Simulation summary

| Crystal | Space group | Case | Functional | Remark | Highest zone-center phonon frequency [cm⁻¹] |
|---|---|---|---|---|---|
| BaNi2Ti2O7 | I4/mmm | - | HSE06 | not the ground state; without LO-TO splitting | 679 |
| La2H2ClI3 | P3m1 | on the lattice of Y2H2ClI3 | r2SCAN+D3(BJ) | without LO-TO splitting | 1195 |
| BaCsH<sub>6</sub>Ir | F-43m | - | PET-OMat-S+D3(BJ) (machine-learned potential) | without LO-TO splitting | 1982 |
| CsF<sub>6</sub>HfK | P312 | - | r2SCAN+D3(BJ) | without LO-TO splitting | 583 |
| PtSrZn | P6<sub>3</sub>/mmc | - | HSE06 | without LO-TO splitting | 190 |
| MnGa | P213 | - | HSEsol | without LO-TO splitting | 216 |
| Co<sub>2</sub>P<sub>2</sub>Ta | P-3m1 | - | PBEsol | without LO-TO splitting | 448 |
| BrF<sub>5</sub> (bromine pentafluoride) | Cmc2<sub>1</sub> | - | rVV10 | doubtful: it relaxed to a cell whose proportions differ from the given one's by over 8%; without LO-TO splitting | 605 |
| ordered AlAs<sub>0.5</sub>Sb<sub>0.5</sub> | P-4m2 | - | LDA | without LO-TO splitting | 361 |
| Au<sub>3</sub>BCa | P4mm | - | PBEsol | without LO-TO splitting | 497 |
| BrCaHO | P6<sub>3</sub>mc | with the lattice vectors of SrHOBr | PBEsol | without LO-TO splitting | 3580 |
| ordered Si<sub>0.25</sub>Ge<sub>0.75</sub>O<sub>2</sub> | P-4 | - | r2SCAN | without LO-TO splitting | 1046 |
| O<sub>8</sub>P<sub>2</sub>SnSr | C2/m | - | PBEsol | without LO-TO splitting | 1176 |
| ReTa<sub>2</sub>W<sub>2</sub> | I4mm | - | PBEsol | without LO-TO splitting | 212 |
| Cu<sub>2</sub>NiW | P4/mmm | with the lattice vectors of WRu<sub>2</sub>Ni | PBEsol | without LO-TO splitting | 200 |
| CrB | Cmcm | +1.5% shear strain between [001] and [010] | CHGNet 0.3.0 (machine-learned potential) | without LO-TO splitting | 519 |
| AsISr<sub>2</sub> | R-3m | ε_[1-100] = -1.5%, uniaxial | CHGNet 0.3.0+D3(BJ) (machine-learned potential) | without LO-TO splitting | 146 |
| Br<sub>3</sub>HgLi | C2/m | (001) plane strained biaxially by +0.5% | HSE06+D3(BJ) | without LO-TO splitting | 291 |
| LiSrP | P-6m2 | -2.4% biaxial strain in the (11-20) plane | SG4 | without LO-TO splitting | 466 |
| Cd2ThS4 | Cmmm | - | PBEsol | without LO-TO splitting | 283 |
| AsF4 | P1 | at 3 GPa | rVV10 | without LO-TO splitting | 700 |
| CuK<sub>4</sub>P<sub>2</sub>S<sub>8</sub> | P-1 | - | HSE06 | without LO-TO splitting | 602 |
| GePbSe<sub>2</sub>Sn<sub>2</sub>Te<sub>2</sub> | Pm | (001) plane strained biaxially by -0.8% | r2SCAN+rVV10 | without LO-TO splitting | 195 |
| PbSe<sub>2</sub>Sr | C2/m | with the lattice vectors of SrSnSe<sub>2</sub> | PBEsol | without LO-TO splitting | 163 |